First-principles data

- the Σ3 (22-1)/(001)[1-10] asymmetric tilt grain boundary in L12 Al3Sc: r²SCAN radius of the largest interstitial hole, to the nearest nucleus 2.38 Å
- one Ca atom on free-standing pristine monolayer 1T-TiS2, where it lands: r2SCAN+rVV10 q<sub>Bader</sub>(Ca) 1.52 e, d<sub>min</sub>(Ca–S) 2.58 Å
- gaseous AlCl2Br, name: bromodichloroaluminium: binary-encounter-Bethe (BEB) theory on Hartree-Fock orbitals with an ωB97M-V threshold (remark: not checked against measurements) maximum total electron ionization cross section σ<sub>max</sub> 12.1 Å², incident electron energy at maximum ionization cross section 66 eV
- gas-phase dissociation GeMe3(NSi2H6) → GeMe3 + NSi2H6: B2GP-PLYP-D3(BJ)//ωB97X-D3(BJ) (remark: not checked against measurements) ΔE<sub>diss</sub>(0 K) 4.30 eV
- the reaction Cu(CH3CH(CH2)CH3)* → Cu* + CH3CH(CH2)CH3* on Al-terminated θ-CuAl2(001): harmonic transition-state theory on rev-vdW-DF2 (remark: this method missed its lab check on barriers; the surface itself rearranges) log10 of the reverse rate constant in s⁻¹ at 300 °C, per site at unit coverages 8.2
- amorphous SiO2 of ordinary density, built by bond switching, reaction Si-O + NH3 → Si-NH2 + H-O of one molecule with one Si-O bond, at one 1.61 Å bond picked as typical, with the attacked Si bonded to 4 O, and the leaving O to 2 Si at an angle of 146° to the bond: r2SCAN+rVV10 (remark: the glass is a bond-switching model; other bonds change too) change in zero-point energy on forming the prereaction complex from the gas-phase molecule and the empty glass 0.17 eV, change in zero-point energy on reaction (from the free molecule and the empty glass) 0.13 eV
- gas-phase Fe(O<sub>2</sub>CH)⁺ production via e⁻ + Fe(O<sub>2</sub>CH)<sub>2</sub> → Fe(O<sub>2</sub>CH)⁺ + O<sub>2</sub>CH + 2e⁻: PBE0-D3(BJ)//ωB97X-D3(BJ) (remark: not checked against measurements) minimum energy thermochemically required for the reaction at 0 K 12.19 eV
- one H2O molecule on free-standing graphene with a ten-atom hole (two fused rings) whose 8 rim atoms each carry one H: r2SCAN+rVV10 (remark: r2SCAN+rVV10 missed its lab check on the few such cases measured; only a gas that has settled in a well meets a barrier) saddle-point energy for passage through the sheet, referenced to the gas phase -0.089 eV
- H-covered Si(001)-2×1, with one Ga atom just under the site, reaction H* + H* → H2(g) (recombinative desorption) at neighbouring atoms of two dimers in one row (Si-H and Si-H), 2.36 nm² cell: rev-vdW-DF2//r2SCAN+rVV10 (remark: not checked against measurements) reaction energy including product desorption 1.46 eV, ΔE<sub>r</sub> to the adsorbed product state, prior to desorption 1.40 eV, energy required to desorb the gaseous product 0.06 eV
- perovskite cell of 4 SrTiO<sub>3</sub> units with 3 of its strontium atoms replaced by barium, lowest arrangement found, stress-free, space group Pm, pseudocubic axes a ≤ b ≤ c: PBEsol on r2SCAN+rVV10 geometries (remark: not checked against measurements; a lower form of the perovskite cell exists) average BEC of Ba along a 2.77 e, average Born effective charge of Ba along the b axis 2.79 e, mean cc component of the Born effective charge tensor of Ba 2.79 e, average BEC of Sr along a 2.61 e, average Born effective charge of Sr along the b axis 2.60 e, mean cc component of the Born effective charge tensor of Sr 2.60 e
- dissociation of adsorbed SiF<sub>3</sub>I into adsorbed SiF<sub>3</sub> and an adsorbed I atom on Ni-terminated δ-Ni<sub>2</sub>Si(100) (axes b < a < c): rev-vdW-DF2 (remark: this method missed its lab check; DFT didn't follow the whole path) transition-state energy relative to the adsorbed reactant 0.29 eV, energy of the activated complex relative to the reactant in the gas phase -0.50 eV
- SiCl<sub>3</sub>I* -> SiCl<sub>3</sub>* + I* on IrSi(011) with Si termination, in the b < a < c setting: r2SCAN+rVV10//rev-vdW-DF2 (remark: the same calculation in rev-vdW-DF2 missed its lab check) transition-state energy relative to the adsorbed reactant 0.44 eV, energy of the activated complex relative to the reactant in the gas phase -0.25 eV
- amorphous phase of In-Ga-Zn-O with 3:2:1 cation stoichiometry, O atom (bonded to 1 In, 1 Ga and 1 Zn; 3.06 Å from the defect) at interstitial H (charge +1; as a hydroxyl; nearest metals Zn at 2.4 Å, Ga at 2.5 Å, In at 2.6 Å, In at 2.9 Å and Ga at 3.0 Å): LAK on r2SCAN geometries (remark: such values missed their lab check; a learned potential made the glass) nuclear quadrupole coupling constant C_Q of ¹⁷O 4.85 MHz
- HF<sub>2</sub>⁻ attack on a GeH(SiH<sub>3</sub>)(OH)-SiH<sub>3</sub> cluster representing SiGe with Ge–Si bond rupture in aqueous medium, 3 further explicit waters, etchant at 1 mol/L, direct path with no adduct: LC-ωPBE-D3(BJ)/SMD//B3LYP-D4 (remark: this method missed its lab check; the change with temperature is unreliable; ωB97M-V's barriers for Ge and SiGe are far above those from measured etch rates) log10 of the per-bond transition state theory rate in s⁻¹ at 80 °C in 1 M etchant -11.5
- m-HfO<sub>2</sub>(-111), initially bare, θ(HBr) = 5.3 nm⁻², 1.31 nm² cell: r2SCAN+rVV10 (remark: a rebuilt layer, which a real surface needn't reach) VBM position of the slab on the absolute vacuum scale -7.21 eV, E<sub>LUMO</sub> − E<sub>vac</sub> of the slab -3.77 eV
- amorphous phase of In-Ga-Zn-O with 4:2:3 cation stoichiometry, O atom (bonded to 3 In and 1 Ga; 3.06 Å from the defect) at an O vacancy (charge 0; the missing O was bonded to 2 In and 1 Ga; nearest metals Ga at 1.6 Å, In at 1.8 Å, In at 1.9 Å, In at 3.1 Å and Ga at 3.3 Å): LAK on r2SCAN geometries (remark: such values missed their lab check; a learned potential made the glass) nuclear quadrupole coupling constant C_Q of ¹⁷O -2.83 MHz
- the gas-phase reaction NbF4(NHMe) → NbF4 + NHMe: a collision-limit estimate on CCSD(T)//PBE0-D3(BJ) (remark: not checked against measurements) log10 k<sub>∞</sub> (s⁻¹), upper bound, 200 °C -17.2, log10 k<sub>∞</sub> (s⁻¹), upper bound, 300 °C -10.9, log10 k<sub>∞</sub> (s⁻¹), upper bound, 400 °C -6.4
- amorphous phase of In-Ga-Zn-O with 2:1:2 cation stoichiometry, O atom (bonded to 2 In, 1 Ga and 1 Zn; 3.16 Å from the defect) at an O vacancy (charge 0; the missing O was bonded to 1 In and 3 Zn; nearest metals Zn at 1.5 Å, Zn at 1.6 Å, In at 2.0 Å, Zn at 3.1 Å and Ga at 3.6 Å): r²SCAN (remark: such values missed their lab check; a learned potential made the glass) nuclear quadrupole coupling constant C_Q of ¹⁷O -1.89 MHz, quadrupolar asymmetry 0.65
- CN* → C* + N* on the Si-terminated (111) surface of CoSi<sub>2</sub>: RPBE//rev-vdW-DF2 (remark: not checked against measurements; the surface itself rearranges) surface reaction energy ΔE, each adsorbate in its own cell 1.94 eV
- otherwise H-saturated Si(001)(2×1) containing SB steps without rebonding, reaction SiH2Cl2(g) → SiH2Cl* + Cl* (dissociative adsorption) at two neighbouring atoms of a step's edge (bare Si and bare Si), 4.73 nm² cell: RPBE//r2SCAN+rVV10 (remark: r2SCAN+rVV10 missed its lab check on barriers; a spin crossing wasn't calculated) transition-state energy relative to the adsorbed state 0.35 eV, transition-state energy relative to the separated reactants 0.61 eV, reverse barrier 1.99 eV, overall reaction barrier, maximum energy rise from any state to a subsequent state 0.61 eV
- Rh (Fm-3m), free-standing 1.32 nm thick (111) film, 6 atomic layers: RPBE on rescaled r2SCAN geometries (remark: functionals differ widely on its moments) density of states at the Fermi level 1.64 states/(eV atom)
- underdense amorphous InGaZnO<sub>4</sub> of density 4.75 g/cm³, O atom (bonded to 2 In and 2 Zn; 3.82 Å from the defect) at an O vacancy holding two H (charge +2; as one H on metal and a hydroxyl; the missing O was bonded to 1 In, 1 Ga and 1 Zn; nearest metals Ga at 1.8 Å, In at 2.1 Å, Zn at 2.6 Å, Ga at 3.1 Å and Zn at 3.8 Å): LAK on r2SCAN geometries (remark: such values missed their lab check; a learned potential made the glass) nuclear quadrupole coupling constant C_Q of ¹⁷O -3.55 MHz
- clean Cu(111) surface after uptake of 27.3 H atoms/nm², reaction 1/2 H2(g) → H(surface), 0.66 nm² cell: RPBE//r2SCAN+rVV10 (remark: r2SCAN+rVV10 missed its lab check; a rebuilt layer, which a real surface needn't reach) mean reaction energy between zero coverage and this coverage 0.23 eV, average reaction energy from 18.2 per nm² to this coverage 0.56 eV
- bare Mo(110) slab, reaction MoO2Cl2 → MoO2Cl2* (between the inhibitors) at a full inhibitor layer of C6H6 (bound by C6H6 → C6H5* + ½ H2; 2.6 per nm²), 1.54 nm² cell: r2SCAN+rVV10 (remark: not checked against measurements; the inhibitors move aside, over an unknown barrier; the top may be a constrained point on the way into the layer) transition-state energy relative to the separated reactants -0.98 eV, ΔE‡ (from the adsorbed state) 0.66 eV
- Mg and Ti co-doped wurtzite AlN (16.7% and 16.7% of cation sites, respectively), (0001) film at 0% biaxial strain, one quasi-random Al32Mg8Ti8N48 cell, single domain: r2SCAN+rVV10 (remark: not checked against measurements) piezoelectric coefficient e<sub>33</sub> 1.90 C m⁻², piezoelectric coefficient e<sub>31</sub> -0.59 C m⁻², piezoelectric coefficient e<sub>15</sub> -0.23 C m⁻², e<sub>31</sub>,f -1.48 C m⁻²
- non-crystalline Al<sub>2</sub>O<sub>3</sub> with 7.2 surface OH groups per square nanometer, reaction CHO2* + H2 → HCOOH + H* at a full inhibitor layer of HCOOH (bound by HCOOH + OH* → CHO2* + H2O; 4.5 per nm²), 1.11 nm² cell: r2SCAN+rVV10 (remark: one patch of a glass that a learned potential made; the slab has a lower form) length of the H-Al bond created by the reaction, measured in the product 1.60 Å
- otherwise H-covered 4H-SiC(11-20), reaction SiH2Cl2(g) → SiHCl2* + H* (dissociative adsorption; SiHCl2 goes to the C atom and H to the Si atom) at two bonded surface atoms (bare Si and bare C), 1.07 nm² cell: transition-state theory on ωB97M-V//r2SCAN+rVV10 (remark: r2SCAN+rVV10 missed its lab check on barriers) log10(rate/s⁻¹) per free site from the gas at 1 Torr, 1100 °C 2.4, log10(rate/s⁻¹) per free site from the gas at 1 Torr, 1350 °C 2.3, log10(rate/s⁻¹) per free site from the gas at 1 Torr, 1600 °C 2.2, log10 k<sub>ads</sub>→TS (k in s⁻¹) at 1100 °C 11.4, log10 k<sub>ads</sub>→TS (k in s⁻¹) at 1350 °C 11.5, log10 k<sub>ads</sub>→TS (k in s⁻¹) at 1600 °C 11.6
- gas-phase reaction BaCl2 → BaCl + Cl: PBE0-D3(BJ) (remark: not checked against measurements) bond dissociation energy at 298 K (as an enthalpy) 480.3 kJ mol⁻¹, reaction entropy at 298 K and 1 bar 108 J/(mol K)
- AlN(10-10), with one F on each top Al and one H on each top N, surface N atom (bonded to H and 3 Al; 1.6 Å below the surface's top heavy atom; one of 6 alike): r2SCAN+rVV10 N–H bond length 1.03 Å, shortest N–Al bond 1.88 Å, maximum bond distance r<sub>max</sub>(N–Al) 1.89 Å
- short-circuited Ag(001)/PbZr<sub>0.5</sub>Ti<sub>0.5</sub>O<sub>3</sub>(001)/Ag(001) capacitor with a tetragonal P4mm film, 17 cation planes thick, ending in PbO, ordered alloy, fcc Ag strained to fit the film, single domain, planes counted from the interface that the polarization points away from: r2SCAN+rVV10 (remark: not checked against measurements; an interface reacted) out-of-plane polar shift between the cation and anion sublattices at cation layer 7 0.47 Å, out-of-plane polar shift between the cation and anion sublattices at cation layer 8 0.35 Å, out-of-plane polar shift between the cation and anion sublattices at cation layer 9 0.47 Å, out-of-plane polar shift between the cation and anion sublattices at cation layer 10 0.35 Å, out-of-plane polar shift between the cation and anion sublattices at cation layer 11 0.47 Å, out-of-plane polar shift between the cation and anion sublattices at cation layer 12 0.35 Å
- the fourth transition state in the aqueous cleavage of the Si-N bond of SiF3-N(SiH3)2 (a cluster model of silicon nitride) by HF with HCl, 3 further explicit waters, etchant at 1 mol/L, its parts already together, associative path; at this point: Si-N breaks: ωB97M-V/SMD//B3LYP-D4 IAO-derived charge of the silicon center 2.08 e, IAO atomic charge on the departing N atom -1.19 e
- Al(N(CH3)2)3 adsorbed on Al-terminated γ-TiAl(110): rev-vdW-DF2 ΔE<sub>ZPE</sub>,ads 0.05 eV, Bader net charge Q<sub>ads</sub> -0.95 e, adsorption-induced work function change at a coverage of one adsorbate per 1.83 nm² -0.44 eV, highest harmonic vibrational frequency of the adsorbate 3008 cm-1